First-principles data

[r2SCAN] fcc Ir (Fm-3m, cubic): bulk modulus = 379 GPa [expt.: bulk modulus 355 GPa (fcc)]
[r2SCAN] PdP3 (Im-3): bulk modulus = 115 GPa